compound	space group	system	functional	remark	result
wz-AlN:Ca,Zr with 8.33% Ca and 8.33% Zr as percentages of all cation sites	-	(0001) thin film under -3% biaxial strain, one quasirandom Al₄₀Ca₄Zr₄N₄₈ supercell	DFT-r2SCAN	not checked against measurements	cell parameter a 3.114 Å; lattice constant c 5.171 Å
PSG with a cation fraction P/(P + Si) of 1/9 (model Si₃₂P₄O₇₄)	-	reaction P=O + HF → P(F)-OH of one molecule with one P=O bond, at one 1.46 Å bond picked for a low transition state, with the attacked P bonded to 4 O, and the double bond's O to 1 P, in the product	r2SCAN+rVV10	the glass is a bond-switching model	atoms-in-molecules (AIM) charge on the P undergoing attack 3.80 e; QTAIM charge of the double-bond oxygen atom -1.42 e; Bader charge of the molecule-derived F -0.82 e; q_Bader(transferred H) 0.67 e
thermal ABC-type ALD of TaSi₂ (A = Ta(CH₃)₃Cl₂, B = SiCl₄, C = H₂) on Si-terminated TaSi₂(10-12)	-	doses: 10 Pa for 2 s then 100 Pa for 10 s then 100 Pa for 10 s, with 5 s purges	a mean-field microkinetic model on r2SCAN+rVV10//rev-vdW-DF2 (worse than guessing on published processes)	this model missed its lab check; the model has no sink for the precursor's carbon, so any that stays limits growth; saturation is unsure, as dense layers rebuild the surface; no growth of TaSi2, with solid C favoured; that may be false, as this functional puts deposition too far uphill	net growth per cycle (GPC) of Si at 400 °C 0.26 atoms/nm²; net growth per cycle (GPC) of Ta at 400 °C 0.13 atoms/nm²
AlCl₂F* -> AlClF* + Cl* on γ-TiAl(110) with Al termination	-	-	optB88-vdW//rev-vdW-DF2	this method puts whole depositions too far uphill	ΔE of reaction with adsorbates at infinite separation 0.26 eV
alpha-Al2O3	R-3c	Ce on Al's site, with chemical potentials relative to the elements of 0 eV for Ce and 0 eV for Al	r2SCAN with HSE06 band edges	not checked against measurements	formation energy at the VBM for charge state +1 -1.08 eV; formation energy at the VBM for charge state 0 3.15 eV; formation energy at the VBM for charge state -1 11.62 eV; formation energy ΔEf with the Fermi level at the center of the bandgap 2.97 eV
α-germanium	-	H at an interstitial site, N↑ − N↓ equivalent to 0 μB at q = +1 and 1 μB at q = 0	DFT-HSE06	one charge is never the lowest (negative U); such energies were too low in their lab check	vertical optical ionization energy, electron to the conduction band, initial charge state 0 0.12 eV; vertical optical emission energy, defect to valence band, charge 0 before capture 0.67 eV
the reaction IrF* → Ir* + F* on Ir(211) precovered with 7.3 CO per nm²	-	1.09 nm² cell	harmonic transition-state theory on RPBE//rev-vdW-DF2	the layer rearranges into a lower form than its reference; the layer has a lower arrangement that the search missed	lg(k_rev/s⁻¹) at 300 °C, site-normalised, unit coverages 10.6
single Hf atom on freestanding 1H-WS₂ monolayer with an S divacancy formed by removing the top and bottom S atoms of one column	-	at the highest point of the minimum-energy path through the sheet	r2SCAN+rVV10	-	sheet deformation energy 9.59 eV